First-principles data

When Si substituting for C in Mo3Al2C [P4132] (1 in 4) is calculated with MACE-MPA-0 (machine-learned potential), the energy of substitution is 0.98 eV.